Computed values

At the DFT-r2SCAN level, the (31-1) surface of Ba3LaO4 in C2/m shows a vacuum work function of 2.5 eV.